Simulation summary

- InAl7P2As2Sb4 (space group Cm): DFT-PBEsol average distance between In and its 4 nearest neighbours 2.656 angstrom, average distance between Al and its 4 nearest neighbours 2.551 angstrom